Simulation summary

Q: What does r²SCAN+rVV10 give for an F atom (bonded to 2 Al of the surface) of reacted NF3 (split into N (on Al) and 3 × F (on Al)) on adsorbate-free Al (111) facet (θ = 0.91 nm⁻²) (remark: other products may be lower)?
A: The shortest F–Al_surf bond distance is 1.83 angstrom, the longest F–Al(surf) bond length is 1.85 angstrom and the height h above the top non-H atom of the adsorbate-free slab is 1.9 angstrom.